DFT results

Calculations on Pa-3 PdAs2(110) on Pm-3m BaSnO3(110), fit 2 with r2SCAN+rVV10 yield a shortest distance across of 2.09 Å and an interface dipole of -0.0422 eV.
Calculations on KBr(100) on top of Mg2Sn(110) with r2SCAN+rVV10 with HSE06 band edges yield a valence offset (film less substrate) of -4.74 eV and a conduction offset (film less substrate) of 0.731 eV.
Calculations on an a-P2Ti2O9/4H-SiC stack with r²SCAN (remark: a learned potential made the glass) yield an insulator density of 2.40 g/cm³ and an insulator's optical permittivity of 2.94.
With r2SCAN+rVV10, we obtain for the Ir(001)/LaScO3(001) interface (remark: this method failed a lab check: a work of adhesion's change between two substrates) a work of separation of 2.23 J/m², a work of adhesion (at most twice the metal's surface energy) of 2.23 J/m² and a contact angle of 112 degrees.